Calculations on a C atom (bonded to 3 H and Al; one of 2 alike) of intact adsorbed AlMe2Cl on α-cristobalite SiO₂(101) slab with 4.9 Si-bound CH₃ per nm² of surface (surface coverage 0.61 nm⁻²) with HSE06 ΔSCF on r2SCAN+rVV10 geometries (remark: not checked against measurements) yield a C 1s binding energy shift relative to C bonded to 3 H and Al in gas-phase AlMe2Cl of -1.92 eV.

With r2SCAN ΔSCF on r2SCAN+rVV10 geometries, we obtain for a C atom (bonded to 3 H and C) of intact adsorbed EtSH on Ru(0001) surface with a 1/4 ML p(2×2) oxygen adlayer in hcp hollow sites (surface coverage 0.99 nm⁻²) (remark: not checked against measurements) a core-level C 1s binding-energy shift (relative to C bonded to 3 H and C in gaseous EtSH, after adding the adsorbate-free surface's work function) of -0.95 eV, an initial-state part of the C 1s shift (relative to C bonded to 3 H and C in gaseous EtSH, after adding the adsorbate-free surface's work function) of 0.95 eV and a final-state (screening) part of the C 1s shift (relative to C bonded to 3 H and C in gaseous EtSH, after adding the adsorbate-free surface's work function) of -1.90 eV.